Simulation summary

formula; space group; functional; remark; E_form [eV atom⁻¹]
Ca2MnO4; I4/mmm; r2SCAN+rVV10; "not the ground state; doubtful: it includes the strain energy of another functional's geometry"; -2.9